Calculated properties

crystal  space group  method  remark  mixing energy relative to Al$_{2}$TiO$_{5}$ and Al$_{2}$ZrO$_{5}$ in the Cmcm structure [meV atom⁻¹]
Al4ZrTiO10  Amm2  SevenNet-0 (machine-learned potential)  doubtful: the cell and its end members may not have kept one structure  3.532